DFT results

Q: What does r2SCAN give for CaF2 (Fm-3m) (+2% uniaxial strain along [110], other dimensions held)?
A: The mean distance to the nearest neighbour is 2.359 Å, the shortest distance from Ca to its first shell of neighbours is 2.359 Å and the longest distance from Ca to its first shell of neighbours is 2.383 Å.

Q: What does r2SCAN give for BaMg$_{3}$S$_{4}$ (P6$_{3}$/mmc, hexagonal) (on the lattice of BaMg3Se4)?
A: The mean distance to the nearest neighbour is 2.831 Å and the mean distance from the S site to its first shell of neighbours is 2.790 Å.

Q: What does PBEsol give for La$_{2}$Zn (C2/c, monoclinic) (on the lattice of MgLa2)?
A: The mean distance to the nearest neighbour is 3.098 Å and the mean distance from the Zn site to its 12 nearest neighbours is 3.489 Å.

Q: What does r2SCAN give for CuGeIn$_{2}$Sr (I4mm, tetragonal) (on the lattice of SrAuIn2Ge)?
A: The mean distance to the nearest neighbour is 2.765 Å and the mean distance from the Cu site to its 5 nearest neighbours is 2.687 Å.

Task: estimate the r2SCAN result for AuTa$_{4}$ (Fmmm, orthorhombic) (-3% biaxial strain in the (010) plane, other dimensions held).
Answer: mean distance to the nearest neighbour 2.757 Å, shortest distance from Ta to its first shell of neighbours 2.754 Å and longest distance from Ta to its first shell of neighbours 3.329 Å

Q: What does r2SCAN+D3(BJ) give for AsIS (C2/m, monoclinic) (on the lattice of SbSI)?
A: The mean distance to the nearest neighbour is 2.485 Å and the mean distance from the As site to its 3 nearest neighbours is 2.491 Å.

Task: estimate the r2SCAN result for TiSn3S6Se2 (C2/m) (on the lattice of HfSn3S6Se2).
Answer: mean distance to the nearest neighbour 2.548 Å and mean distance from the Ti site to its 6 nearest neighbours 2.534 Å

Q: What does HSE06 give for MgNa$_{2}$Se$_{4}$Si (I$\bar{4}$2m, tetragonal) (on the lattice of MgAg2SiSe4)?
A: The mean distance to the nearest neighbour is 2.406 Å and the mean distance from the Na site to its 4 nearest neighbours is 2.692 Å.

Task: estimate the r2SCAN result for Al$_{2}$NiRh (R3m, rhombohedral) (on the lattice of NiAgAl2).
Answer: mean distance to the nearest neighbour 2.499 Å and mean distance from the Rh site to its 12 nearest neighbours 2.724 Å

Task: estimate the r2SCAN result for Nb$_{3}$Sc$_{2}$Zn (P4/mmm, tetragonal) (on the lattice of Zr3Sc2Zn).
Answer: mean distance to the nearest neighbour 3.048 Å and mean distance from the Nb site to its 12 nearest neighbours 3.148 Å

Task: estimate the r2SCAN result for AlGa$_{2}$InP$_{4}$ (P$\bar{4}$2m, tetragonal) (on the lattice of InGa2AlAs4).
Answer: mean distance to the nearest neighbour 2.486 Å and mean distance from the P site to its 4 nearest neighbours 2.504 Å

Q: What does r2SCAN+D3(BJ) give for PSi (C2/m, monoclinic) (+3% uniaxial strain along [010], other dimensions held)?
A: The mean distance to the nearest neighbour is 2.268 Å, the shortest distance from P to its first shell of neighbours is 2.256 Å and the longest distance from P to its first shell of neighbours is 2.299 Å.

Task: estimate the r2SCAN result for Al$_{2}$NP (Pmc2$_{1}$, orthorhombic) (-3% biaxial strain in the (010) plane, other dimensions held).
Answer: mean distance to the nearest neighbour 1.985 Å, shortest distance from Al to its first shell of neighbours 1.876 Å and longest distance from Al to its first shell of neighbours 1.932 Å

Task: estimate the r2SCAN result for Ge$_{4}$PbSn (Imm2, orthorhombic) (+2.25% shear strain between [010] and [100]).
Answer: mean distance to the nearest neighbour 2.548 Å, shortest distance from Sn to its first shell of neighbours 2.657 Å and longest distance from Sn to its first shell of neighbours 2.855 Å

Q: What does r2SCAN give for Ga$_{7}$NP$_{3}$Sb$_{3}$ (R3m, rhombohedral) (on the lattice of Ga7NP3As3)?
A: The mean distance to the nearest neighbour is 2.261 Å and the mean distance from the Sb site to its 4 nearest neighbours is 2.486 Å.

Q: What does HSE06 give for Cu$_{2}$GaInS$_{4}$ (I$\bar{4}$, tetragonal) (+5.4% shear strain between [001] and [110])?
A: The mean distance to the nearest neighbour is 2.325 Å, the shortest distance from Cu to its first shell of neighbours is 2.319 Å and the longest distance from Cu to its first shell of neighbours is 2.354 Å.

Q: What does r2SCAN give for CaMg$_{5}$Se$_{6}$ (C2/m, monoclinic) (+1% biaxial strain in the (100) plane, other dimensions held)?
A: The mean distance to the nearest neighbour is 2.728 Å, the shortest distance from Ca to its first shell of neighbours is 2.890 Å and the longest distance from Ca to its first shell of neighbours is 2.903 Å.

Task: estimate the r2SCAN result for CuNV$_{3}$ (Pm$\bar{3}$m, cubic) (on the lattice of Co3CuN).
Answer: mean distance to the nearest neighbour 2.016 Å and mean distance from the V site to its 2 nearest neighbours 1.862 Å

Q: What does r2SCAN give for Cd$_{2}$PbSe$_{3}$ (Imm2, orthorhombic) (on the lattice of PbCd2S3)?
A: The mean distance to the nearest neighbour is 2.597 Å and the mean distance from the Se site to its first shell of neighbours is 2.609 Å.

Task: estimate the HSE06 result for As$_{2}$Na$_{2}$Th (P$\bar{3}$m1, trigonal) (+2.4% biaxial strain in the (11-20) plane, other dimensions held).
Answer: mean distance to the nearest neighbour 2.946 Å, shortest distance from Na to its first shell of neighbours 2.924 Å and longest distance from Na to its first shell of neighbours 3.319 Å

Q: What does r2SCAN+D3(BJ) give for 2H-S$_{2}$Ta (+3% biaxial strain in the (0001) plane, other dimensions held)?
A: The mean distance to the nearest neighbour is 2.494 Å, the shortest distance from Ta to its first shell of neighbours is 2.494 Å and the longest distance from Ta to its first shell of neighbours is 2.494 Å.

Q: What does r2SCAN give for Hf$_{3}$O$_{8}$W (Immm, orthorhombic) (on the lattice of Ir3WO8)?
A: The mean distance to the nearest neighbour is 1.958 Å and the mean distance from the Hf site to its 6 nearest neighbours is 2.009 Å.

Task: estimate the r2SCAN result for AlGaMg$_{6}$ (P4/mmm, tetragonal) (on the lattice of Mg6AlSn).
Answer: mean distance to the nearest neighbour 3.106 Å and mean distance from the Ga site to its 12 nearest neighbours 3.107 Å

Task: estimate the r2SCAN result for Al$_{4}$InP$_{4}$Sb (R3m, rhombohedral) (on the lattice of InAl4P4As).
Answer: mean distance to the nearest neighbour 2.376 Å and mean distance from the Sb site to its 4 nearest neighbours 2.546 Å

Q: What does r2SCAN give for AlHf$_{2}$Si$_{2}$ (Immm, orthorhombic) (+1.6% biaxial strain in the (010) plane, other dimensions held)?
A: The mean distance to the nearest neighbour is 2.577 Å, the shortest distance from Hf to its first shell of neighbours is 2.797 Å and the longest distance from Hf to its first shell of neighbours is 3.463 Å.

Task: estimate the r2SCAN result for hexagonal InGaO3 (P63/mmc) (+1.6% biaxial strain in the (11-20) plane, other dimensions held).
Answer: mean distance to the nearest neighbour 2.012 Å, shortest distance from In to its first shell of neighbours 2.209 Å and longest distance from In to its first shell of neighbours 2.227 Å

Task: estimate the HSE06 result for Li$_{2}$O$_{3}$Sn (Cmmm, orthorhombic) (+2.4% uniaxial strain along [100], other dimensions held).
Answer: mean distance to the nearest neighbour 2.002 Å, shortest distance from O to its first shell of neighbours 1.957 Å and longest distance from O to its first shell of neighbours 2.140 Å

Q: What does r2SCAN give for CsLuSTe (R3m, rhombohedral) (on the lattice of CsLaSTe)?
A: The mean distance to the nearest neighbour is 3.164 Å and the mean distance from the Lu site to its 6 nearest neighbours is 3.008 Å.

Q: What does r2SCAN give for MgS (P4$_{2}$/mnm, tetragonal) (on the lattice of MgSe)?
A: The mean distance to the nearest neighbour is 2.569 Å and the mean distance from the S site to its 4 nearest neighbours is 2.572 Å.

Task: estimate the r2SCAN+rVV10 result for STeW (P$\bar{3}$m1, trigonal) (on the lattice of HfSTe).
Answer: mean distance to the nearest neighbour 2.649 Å and mean distance from the W site to its 6 nearest neighbours 2.649 Å

Task: estimate the r2SCAN result for FeGe$_{3}$La (I4mm, tetragonal) (-2.25% biaxial strain in the (001) plane, other dimensions held).
Answer: mean distance to the nearest neighbour 2.437 Å, shortest distance from La to its first shell of neighbours 3.062 Å and longest distance from La to its first shell of neighbours 3.417 Å

Q: What does r2SCAN give for Ni2STe (P-4m2) (on the lattice of Cu2STe)?
A: The mean distance to the nearest neighbour is 2.305 Å and the mean distance from the Ni site to its 2 nearest neighbours is 2.221 Å.